First-principles data

[r2SCAN on r2SCAN+rVV10 geometries] hydroxylated wurtzite ZnO(0001), with 5.6 bridging OH per nm², surface O atom (bonded to H and Zn, and to Si of the adsorbate; 0.6 Å above the adsorbate-free surface's top heavy atom) beside intact adsorbed trisilylamine, coverage 0.92 per nm² (remark: the slab has an unscreened polarization field; at best metastable, as a reacted form is lower; a bond of the surface opens): Bader charge on O in the ground state = -1.42 e, O Bader charge (core-hole state, incl. hole charge) = -0.97 e
[r²SCAN] monoclinic HfO2 [P21/c], Lu on Hf's site next to Ta on Hf's site, charge 0: Bader charge of one O atom 0.6 Å from the defect center = -1.24 e, O Bader charge averaged over 2 atoms located 2.4 Å from the center of the defect = -1.31 e, Bader charge of one O atom 2.5 Å from the defect center = -1.31 e, Bader charge of one O atom 2.8 Å from the defect center = -1.26 e, Bader charge on a single O atom at 2.9 Å from the defect centre, the lower of 2 distinct values there = -1.35 e, Bader charge of one O atom 2.9 Å from the defect center (higher value of the 2 types at that distance) = -1.27 e
[r²SCAN] rutile TiO2 [P42/mnm], Al on Ti's site next to F on O's site, charge 0: Bader charge of one O atom 2.0 Å from the defect center = -1.29 e, O Bader charge averaged over 2 atoms located 2.1 Å from the center of the defect = -1.25 e, Bader charge of one O atom 2.2 Å from the defect center = -1.27 e, Bader charge of one Ti atom 2.5 Å from the defect center = 2.33 e, Bader charge of one O atom 2.8 Å from the defect center = -1.28 e, Bader charge of one Ti atom 2.9 Å from the defect center = 2.32 e
[r2SCAN on r2SCAN+rVV10 geometries] clean InP(110) slab, O atom (bonded to C, and to In of the surface; accepting an H bond from O) of intact adsorbed hexafluoroacetylacetone (enol), θ = 0.68 nm⁻²: Bader charge on O in the ground state = -1.24 e, O Bader charge (core-hole state, incl. hole charge) = -0.74 e, screening electrons gained by the adsorbate with the core hole (Bader count, which overstates charge transfer) = 0.33
[r²SCAN] β-gallium oxide, gallium vacancy defect adjacent to a zirconium-for-gallium substitution, charge -2, on the Ga site with 4 O at 1.84 to 1.87 Å, atom: O with 2 Ga at 1.96 Å and 1 Zr at 2.05 Å, 2.0 Å from the defect: ground-state Bader charge of O = -1.31 e, O Bader charge variation ΔQ with respect to the perfect lattice = -0.01 e
[r2SCAN on r2SCAN+rVV10 geometries] OH-terminated α-cristobalite SiO₂(101) bearing 4.9 single Si–OH groups per square nanometer, O atom (in C4H12NO3Si; bonded to O and C) of the adsorbed product of the step O-SiMe2(NMe2)* + O3 → O-SiMe(NMe2)(OOOMe)* (earlier: SiMe2(NMe2)2 binds at O-H and loses NMe2 as HNMe2), θ = 0.61 nm⁻² (remark: the product may have lower forms): Bader charge on O in the ground state = -0.51 e
[r²SCAN] hexagonal lanthanum oxide, nitrogen-for-oxygen substitution adjacent to a germanium-for-lanthanum substitution, net charge +2, at the O lattice position having 4 La atoms 2.37 to 2.45 Å away: Bader charge of one O atom 2.2 Å from the defect center = -0.95 e, Bader charge of one O atom 2.3 Å from the defect center = -1.38 e, O Bader charge averaged over 2 atoms located 2.7 Å from the center of the defect = -1.35 e, Bader charge of one La atom 2.9 Å from the defect center = 2.08 e, Bader charge of one O atom 3.1 Å from the defect center = -1.39 e, Bader charge of one La atom 3.2 Å from the defect center = 2.09 e
[r2SCAN on r2SCAN+rVV10 geometries] hydroxylated (0001) surface of α-Al₂O₃ with a bridging OH density of 15.3 nm⁻², O atom (in C4H10AlO3; bonded to O and C; accepting an H bond from O) of the adsorbed product of the step O-AlEt2* + O3 → O-AlEt(CH2CH2-OOOH)* (earlier: AlEt3 monomer binds at O-H and loses Et as C2H6), θ = 0.73 nm⁻² (remark: the product may have lower forms): Bader charge on O in the ground state = -0.57 e
[r²SCAN] monoclinic zirconia [P2₁/c], nitrogen-for-oxygen substitution adjacent to a hafnium-for-zirconium substitution, charge -1, on the O site with 4 Zr at 2.15 to 2.27 Å, atom: O with 2 Zr at 2.05 to 2.14 Å and 1 Hf at 2.11 Å, 2.1 Å from the defect: ground-state Bader charge of O = -1.31 e, O Bader charge variation ΔQ with respect to the perfect lattice = -0.01 e
[r2SCAN on r2SCAN+rVV10 geometries] bare Co(0001), O atom (bonded to S, and to Co of the surface) of intact adsorbed MeSO3H, coverage 1.19 per nm² (remark: at best metastable, as a reacted form is lower): Bader charge on O in the ground state = -1.35 e, O Bader charge (core-hole state, incl. hole charge) = -0.79 e, screening electrons gained by the adsorbate with the core hole (Bader count, which overstates charge transfer) = 0.30
[r²SCAN] zircon-type ZrSiO₄, hydrogen interstitial defect adjacent to an oxygen vacancy defect, charge -1, atom: O with 1 Si at 1.62 Å and 2 Zr at 2.25 to 2.34 Å, 4.1 Å from the defect (remark: the vacancy's electrons may be shared out unevenly): ground-state Bader charge of O = -1.50 e, O Bader charge variation ΔQ with respect to the perfect lattice = -0.02 e
[r²SCAN] amorphous Al₂O₃ capacitor with Mo(110) electrodes and 6.2 excess O atoms per nm², O atom (bonded to 3 Al at 1.76 to 2.01 Å; 3.5 Å from the defect's centre; 3.5 Å into the amorphous Al2O3 from the electrode's outer plane) at La on Al's site (2.4 Å into the amorphous Al2O3 from the electrode's outer plane) in a stack (remark: one small model of the interface; the stack has a lower, rebuilt form): Bader charge on O in the ground state = -1.73 e, change in the atom's electron count on creating its core hole, for bands within about 1 eV of the Fermi level = 0.00
[r²SCAN] wurtzite beryllium oxide, oxygen vacancy defect adjacent to a lithium-for-beryllium substitution, charge -1, atom: O with 3 Be at 1.58 Å and 1 Li at 1.83 Å, 1.8 Å from the defect (remark: leaves out electrons in basins with no nucleus): ground-state Bader charge of O = -1.69 e, O Bader charge variation ΔQ with respect to the perfect lattice = 0.03 e
[r2SCAN on r2SCAN+rVV10 geometries] uncovered (0001) face of ruthenium, O atom (bonded to C) of intact adsorbed COS, θ = 0.99 nm⁻² (remark: at best metastable, as a reacted form is lower): Bader charge on O in the ground state = -1.08 e, O Bader charge (core-hole state, incl. hole charge) = -0.71 e, screening electrons gained by the adsorbate with the core hole (Bader count, which overstates charge transfer) = 0.82
[r²SCAN] hafnium silicate [I4₁/amd], titanium-for-hafnium substitution adjacent to a lanthanum-for-hafnium substitution, in the q = -1 charge state: Bader charge of one O atom 1.3 Å from the defect center = -1.44 e, Bader charge of one O atom 1.4 Å from the defect center = -1.43 e, O Bader charge averaged over 2 atoms located 2.6 Å from the center of the defect = -1.44 e, O Bader charge averaged over 2 atoms located 2.9 Å from the center of the defect = -1.49 e, Bader charge of one O atom 3.2 Å from the defect center = -1.50 e, O Bader charge averaged over 2 atoms located 3.3 Å from the center of the defect = -1.45 e
[r2SCAN on r2SCAN+rVV10 geometries] bare Mo(110), O atom (bonded to C, and to 2 Mo of the surface; one of 2 alike) of intact adsorbed dicobalt hexacarbonyl tert-butylacetylene, coverage 0.65 per nm² (remark: partly dissociated, with a bond stretched by over 18%): Bader charge on O in the ground state = -1.16 e, O Bader charge (core-hole state, incl. hole charge) = -0.77 e, screening electrons gained by the adsorbate with the core hole (Bader count, which overstates charge transfer) = 0.81, initial-state ΔBE(O 1s) range across like atoms (max − min) = 0.13 eV
[r²SCAN] an extra O atom in amorphous Ti38B25N37, in one cell, at the highest saddle of the easiest endless path, with nearby atoms Ti 1.82, Ti 1.85, Ti 1.91 Å away (remark: a learned potential made the glass): Bader charge on O = -1.17 e, estimated oxygen partial volume v_O = 15.1 Å3, greatest distance moved by a host atom (one of the nitrogen atoms) = 0.75 Å
[r2SCAN on r2SCAN+rVV10 geometries] clean, dimerized Si₀.₅Ge₀.₅(100) with p(2x2) dimer buckling, O atom (in C4H10AlO; bonded to C and Al, and to Si of the surface) of reacted AlMe2(OiPr) (split into C4H10AlO (on Ge and Si) and CH3 (on Si)), θ = 0.82 nm⁻² (remark: one random arrangement of the alloy; other products may be lower): Bader charge on O in the ground state = -1.48 e, O Bader charge (core-hole state, incl. hole charge) = -0.90 e, screening electrons gained by the adsorbate with the core hole (Bader count, which overstates charge transfer) = 0.28
[r2SCAN on r2SCAN+rVV10 geometries] clean In₀.₅Ga₀.₅As(110) slab, O atom (bonded to Ru) of intact adsorbed RuO4, θ = 0.69 nm⁻² (remark: the alloy is an ordered stand-in; a bond of the surface opens; less sure, as electrons probably drifted into a level that the hole pulls down): O Bader charge (core-hole state, incl. hole charge) = -0.43 e, screening electrons gained by the adsorbate with the core hole (Bader count, which overstates charge transfer) = 0.73
[r2SCAN on r2SCAN+rVV10 geometries] bare diamond(100), with symmetric dimers (2×1), O atom (bonded to Mo) of intact adsorbed MoO2Cl2, coverage 0.99 per nm² (remark: partly dissociated, with a bond stretched by over 18%): Bader charge on O in the ground state = -0.71 e
[r²SCAN] cubic Y2O3 [Ia-3], Hf on Y's site next to a vacancy of O, charge +1, on the Y site with 6 O at 2.25 to 2.33 Å (remark: the vacancy's electrons may be shared out unevenly): Bader charge of one O atom 3.3 Å from the defect center = -1.47 e, Bader charge of one Y atom 3.6 Å from the defect center = 2.20 e, O Bader charge averaged over 2 atoms located 3.6 Å from the center of the defect = -1.48 e, Bader charge of one O atom 3.8 Å from the defect center = -1.47 e, Bader charge of one Y atom 3.9 Å from the defect center = 2.20 e, Y Bader charge averaged over 2 atoms located 4.0 Å from the center of the defect = 2.21 e
[r²SCAN] bixbyite indium oxide [Ia3̄], oxygen self-interstitial adjacent to a zirconium-for-indium substitution, charge -1, on the In site with 6 O at 2.13 to 2.23 Å, atom: O with 1 Zr at 2.02 Å, 3 In at 2.14 to 2.40 Å and 4 O at 2.47 to 2.59 Å, part of the defect: ground-state Bader charge of O = -1.27 e, O Bader charge variation ΔQ with respect to the perfect lattice = 0.02 e
[r2SCAN on r2SCAN+rVV10 geometries] bare Cu(111), O atom (bonded to C and Hf; one of 2 alike) of intact adsorbed Hf(OtBu)4, coverage 0.67 per nm²: Bader charge on O in the ground state = -1.22 e, O Bader charge (core-hole state, incl. hole charge) = -0.72 e, screening electrons gained by the adsorbate with the core hole (Bader count, which overstates charge transfer) = 0.50
[r²SCAN] tetragonal strontium titanate, hydrogen interstitial defect adjacent to a magnesium-for-titanium substitution, in the q = -1 charge state: Bader charge of one O atom 1.3 Å from the defect center = -1.40 e, Bader charge of one O atom 1.7 Å from the defect center = -1.34 e, O Bader charge averaged over 2 atoms located 2.2 Å from the center of the defect = -1.33 e, Bader charge of one O atom 2.6 Å from the defect center = -1.34 e, Bader charge of one O atom 2.8 Å from the defect center = -1.34 e, Sr Bader charge averaged over 2 atoms located 2.9 Å from the center of the defect = 1.61 e